Simulation summary

[rev-vdW-DF2] reaction Ir(cod)(Cp)* → Ir(cyclo[CCH2CH2CHCHCH2CH2CH])(Cp)* + H* on Ir(111) precovered with 1.2 (Cp) per nm², 1.61 nm² cell, cod: 1,5-cyclooctadiene (remark: this method missed its lab check on clean surfaces' barriers): forward activation barrier from the adsorbed reactant = 0.69 eV
[r2SCAN+rVV10//rev-vdW-DF2] the reaction CH3N(CH3)CH2CH2NCH2* → CH3N(CH3)CH2CH2NCH* + H* on Al-terminated Ni2Al3(10-11) (remark: the same calculation in rev-vdW-DF2 missed its lab check): forward activation barrier from the adsorbed reactant = 0.77 eV, TS energy vs. gas-phase reactant = -2.57 eV